Simulation summary

According to r2SCAN+rVV10, WHfTe3S in No. 8 has a mean distance from Te to its 3 nearest neighbours of 2.846 Å and a mean distance from S to its 3 nearest neighbours of 2.427 Å.